{"formula": "zinc-blende GaP", "case": "Ga monovacancy (VGa), charge 0, spin 3/2, about Td symmetry, nucleus: Ga with 4 P at 2.36 Å, 5.95 Å from the atom with the most spin, mean of 12 alike", "xc": "DD-PBE0 on HSE06 geometries", "remark": "the isotropic part lacks core polarization", "⁶⁹Ga isotropic hyperfine coupling [MHz]": -0.68, "⁶⁹Ga anisotropic hyperfine parameter b (A∥ = a + 2b) [MHz]": 0.10}
{"formula": "beta-Ga2O3", "sg": "C2/m", "case": "N on O's site next to a vacancy of O, charge +2, spin 1/2, on the O site with 4 Ga at a mean 2.01 Å and the O site with 3 Ga at a mean 1.87 Å, about C1 symmetry, nucleus: Ga with 3 O at 1.84 to 1.87 Å and 1 N at 1.89 Å, 1.89 Å from the atom with the most spin", "xc": "DD-PBE0 on HSE06 geometries", "remark": "the isotropic part lacks core polarization", "⁶⁹Ga isotropic hyperfine coupling [MHz]": -122, "⁶⁹Ga anisotropic hyperfine parameter b (A∥ = a + 2b) [MHz]": 3.04}
{"formula": "hexagonal GaN", "case": "antisite N on the Ga sublattice (NGa), charge +1, spin 1/2, about C3v symmetry, nucleus: Ga with 4 N at 1.95 to 1.97 Å, 5.57 Å from the atom with the most spin", "xc": "DD-PBE0 on HSE06 geometries", "remark": "the isotropic part lacks core polarization", "⁶⁹Ga isotropic hyperfine coupling [MHz]": -3.38, "⁶⁹Ga anisotropic hyperfine parameter b (A∥ = a + 2b) [MHz]": 0.21}
{"formula": "zinc-blende GaAs", "case": "antisite Ga on the As sublattice (GaAs), charge -1, spin 1/2, about C3v symmetry, nucleus: Ga with 1 Ga at 2.39 Å and 3 As at 2.46 to 2.50 Å, 2.39 Å from the atom with the most spin, mean of 3 alike", "xc": "hybrid DFT (HSE06)", "remark": "rough, as it's sensitive to the k-mesh; the isotropic part lacks core polarization", "⁶⁹Ga isotropic hyperfine coupling [MHz]": 23.1, "⁶⁹Ga anisotropic hyperfine parameter b (A∥ = a + 2b) [MHz]": 6.60}
{"formula": "monoclinic InGaZnO4", "sg": "P2/m", "case": "antisite Zn on the In sublattice (ZnIn), Ga and Zn ordered in rows, charge +1, spin 1, on the In site with 6 O at a mean 2.19 Å, about Cs symmetry, nucleus: Ga with 5 O at 1.87 to 2.16 Å, 3.92 Å from the atom with the most spin", "xc": "DD-PBE0 on HSE06 geometries", "remark": "the isotropic part lacks core polarization", "⁶⁹Ga isotropic hyperfine coupling [MHz]": -10.7, "⁶⁹Ga anisotropic hyperfine parameter b (A∥ = a + 2b) [MHz]": -0.21}